DFT results

When the band of the O-H stretch of hydrogen-bonded OH bonded to Si (one mode per cell) at the reacting site after the step O-H* + O-MoOCl3* → (O)2MoOCl2* + HCl (earlier: MoOCl4 binds at O-H and loses Cl as HCl) on a-SiO2 terminated by OH at an areal density of 4.1 nm⁻² (1.5 nm² supercell) is calculated with rev-vdW-DF2 (remark: such values missed their lab check in r2SCAN+rVV10; one small patch, and a learned potential made the glass; the product may have lower forms), the harmonic normal-mode frequency is 3372 cm^-1.